First-principles data

- tetragonal vanadium diantimonide (I4/mcm): LDA electronic density of states near the Fermi level (within about 0.2 eV) 0.837 states/eV per atom